Calculated properties

We ran ωB97M-V/SMD//B3LYP-D4 on Si–N bond cleavage by aqueous H$_{2}$F$_{3}$⁻ in the silicon nitride cluster model Si(NH$_{2}$)F$_{2}$-NHSiH$_{3}$ (with 3 extra explicit water molecules and 1 M etchant, via an associative route) (remark: this method missed its lab check; another path, with a much lower barrier, may be taken instead; ωB97M-V's Si-N barriers are far below those from measured etch rates) and found that its gas-phase electronic contribution to the activation free energy at 25 °C is -80.2 kJ/mol, its solvation contribution to the Gibbs free energy of activation (implicit solvent, 25 °C) is 48.0 kJ/mol, its ZPE correction to the activation free energy at 25 °C is 7.5 kJ/mol, its thermal enthalpy term ΔH‡_therm of the Gibbs energy of activation at 25 °C is -2.7 kJ/mol and its entropy term (-TΔS) of the free energy barrier at 25 °C is 61.5 kJ/mol.
We ran r²SCAN on ZrO$_{2}$ in the antipolar orthorhombic phase, space group Pbca (No. 61) (epitaxially strained to the (011) plane of the polar phase at -3% biaxial strain, in its own lowest-energy orientation) (remark: not checked against measurements) and found that its energy referenced to the polar Pca21 film is -15.7 meV per formula unit.
When polar Pca2₁ Hf$_{0.5}$Zr$_{0.5}$O$_{2}$ containing Sr on 3.12% of cation sites together with compensating O-site vacancies on 1.56% of O sites (+2% biaxially strained (111) film, disorder represented by a single Zr$_{16}$Hf$_{15}$SrO$_{63}$ SQS, concerted polarization flip along the tetragonal pathway) is calculated with HSE06 on r2SCAN+rVV10 geometries (remark: the tetragonal structure is no minimum here, so the path may pass by others), the calculated bandgap (at the transition state) is 5.50 eV.
When the O-site Cl dopant in low-density a-InGaZnO$_{4}$ (5.24 g/cc) (per-site values, averaged) is calculated with HSE06 (remark: a learned potential made the glass; not checked against measurements), the Fermi level, counted upwards from the conduction band minimum, at which the ion takes two electrons and parts into a neutral O vacancy and a distant ion (charge +1) is 0.41 eV.
When the W$_{\mathrm{Hf}}$-V$_{\mathrm{Hf}}$ associate in baddeleyite-type hafnia (charge -1, spin 1/2, about C1 symmetry, nucleus: O with 2 Hf at 2.11 to 2.22 Å, with the most spin) is calculated with HSE06 (remark: this charge is never the stable one), the integrated p spin density inside the atomic PAW sphere is 0.707 electrons.
When an In dangling bond (backed by two P and one O) with added OH near the interface of Al2O3 on In-terminated InP(001) (0.3 Å into the InP from interface 2, the lower cation-terminated (001) face of InP against Al2O3) is calculated with r²SCAN (remark: one site in one model; the passivant also bonds to other atoms; this method missed its lab check), the length of the O-H bond, charge 0 is 0.981 angstrom, the harmonic O-H stretching-mode wavenumber (q = 0) is 3412 cm⁻¹, the anharmonic O–H stretching frequency, charge state 0 is 3135 cm⁻¹, the harmonic O–²H stretching frequency, charge state 0 is 2484 cm⁻¹ and the anharmonic O-D stretch wavenumber at charge state 0 is 2338 cm⁻¹.
When Sc_S point defect in suspended monolayer 2H-MoS$_{2}$ is calculated with r2SCAN+rVV10 (remark: such values missed their lab check), the charge-state transition level (1+/0) referenced to the VBM is 0.31 eV, the donor ionization energy (1+/0) is 1.46 eV, the charge-state transition energy E(+1/0) on the absolute vacuum scale is -5.85 eV, the acceptor ionization energy (0/1−) is 1.45 eV, the charge-state transition level (0/1−) under the CBM is 0.32 eV and the charge-state transition energy E(0/-1) on the absolute vacuum scale is -4.71 eV.
We ran HSE06-D3(BJ)//r2SCAN+rVV10 with a CCSD(T) cluster correction on the etch step (*N)2SiCl2 + HF(g) → (*N)SiCl2F + *NH (HF breaking the Si-N back bond; once the site has reacted with 1 HCl; the site also has a dative bond to *NH2) on β-Si$_{3}$N$_{4}$(0001) (Cl: 6.0 nm⁻², NH: 6.0 nm⁻²) (simulation box with 1.50 nm² in-plane area) (remark: not checked against measurements; includes the relief of any strain from the step before; other bonds change too) and found that its product energy relative to the separated reactants is -1.81 eV.
We ran ωB97X-D3(BJ) on the product complex of the gas-phase ligand exchange Rh(hfac)(CO)2 + SiH2I2 → RhI(CO)2 + SiH2IOC(CF3)(CHC(CF3)(O)) (singlet; hfac: hexafluoroacetylacetonate) and found that its Si–O distance (bond formed in the reaction) is 1.79 angstrom and its Mayer bond order of the Si–O bond formed in the reaction is 1.44.
When polar Pca2₁ HfO$_{2}$ containing Er on 6.25% of cation sites together with compensating O-site vacancies on 1.56% of O sites (-2% biaxially strained (111) film, disorder represented by a single Hf$_{30}$Er$_{2}$O$_{63}$ SQS, concerted polarization flip along the tetragonal pathway) is calculated with r2SCAN+rVV10 (remark: 4f levels left out), the volume per cation site (TS) is 33.11 Å³ and the calculated bandgap (at the transition state) is 4.30 eV.
When the Ga$_{\mathrm{Al}}$-Cu$_{\mathrm{i}}$ associate in alpha-aluminum oxide [R-3c] (charge +1, atom: O with 3 Al at 1.85 to 1.98 Å and 1 Ga at 1.87 Å, 1.9 Å from the defect) is calculated with r2SCAN ΔSCF (remark: such values missed their lab check), the binding-energy shift of the O 1s photoemission peak from its position in the defect-free material is 0.48 eV, the initial-state component of the oxygen 1s XPS chemical shift, referenced to the defect-free host is 0.67 eV and the final-state term of the O 1s CLS (referenced to the defect-free bulk) is -0.19 eV.
We ran PBEsol on r2SCAN geometries on an added Au atom in a-HfO$_{2}$ (averaged over the lowest-energy site in each cell) (remark: not checked against measurements; a learned potential made the glass; this method may prefer other sites) and found that its charge-state transition level (3+/1+) referenced to the VBM is 0.49 eV and its charge-state transition level (1+/1−) referenced to the VBM is 2.14 eV.
We ran r²SCAN on an O atom (bonded to 1 Ga and 2 Zn; 2.86 Å from the defect) at an O vacancy holding one H (charge +1; as H on metal; the missing O was bonded to 1 Ga and 2 Zn; nearest metals Zn at 1.8 Å, Ga at 1.8 Å, Ga at 2.8 Å, Zn at 2.9 Å and Zn at 3.4 Å) in amorphous In-Ga-Zn-O (In:Ga:Zn = 1:3:6) (remark: not checked against measurements; a learned potential made the glass; without the cell's charged background, about 0.2 eV higher per unit of positive charge; with the core hole its sign may differ) and found that its initial-state contribution to the O 1s binding energy shift from the average over O atoms in the defect-free film is -0.26 eV and its O 1s binding energy shift in the initial-state approximation, relative to the same atom without the defect is 0.09 eV.
When interstitial O near the interface of HfO2/SiO2 on Si(110) (0.4 Å into the Si from interface 1, the upper (110) face of Si against SiO2, bonded to 2 Si at charge 0, bonded to 2 Si at charge -2) is calculated with r²SCAN (remark: one site in one model; one charge is only metastable; its depth differs with its charge; the same calculation in HSE06 missed its lab check), the defect level (0/-2) above E$_{V}$ of silicon is 1.58 eV.
We ran HSE06 on interstitial nickel diffusion in wurtzite zinc oxide (path: the lowest for long-range travel within one plane, charge +2) (remark: a rival form or path lies close; the supercell may bias an open shell's anisotropy; not checked against measurements) and found that its lowest principal value of the elastic dipole difference, saddle point minus orientation-averaged ground state (positive = expansive) is 3.5 eV, its ΔP$_{2}$ (ΔP$_{1}$ ≤ ΔP$_{2}$ ≤ ΔP$_{3}$), principal values of the saddle-point elastic dipole minus the orientation-averaged ground-state dipole, positive = expansive is 6.3 eV and its ΔP$_{max}$, largest principal elastic dipole of the transition state after subtracting the orientation-averaged ground-state dipole (positive for dilatation of the crystal) is 7.3 eV.
When one impact of a neutral 25 eV Kr atom on SiO$_{2}$ (amorphous, 1.4 free OH/nm²) (projectile launched perpendicular to the surface, aimed to miss oxygen 0.6 Å deep by 0.34 Å and silicon 1.2 Å deep by 1.46 Å, 0 K substrate, depths taken from the highest host atom, negative above it) is calculated with r2SCAN molecular dynamics (remark: the total energy wasn't well conserved; one trajectory, not a mean; a learned potential made the glass), the increase in potential energy at t = 59.7 fs is 12.94 eV, the increase in potential energy at t = 79.2 fs is 14.06 eV, the increase in potential energy at t = 149.7 fs is 8.06 eV, the increase in potential energy at t = 250.2 fs is 10.53 eV, the increase in potential energy at t = 398.7 fs is 5.40 eV and the increase in potential energy at t = 560.7 fs is 3.78 eV.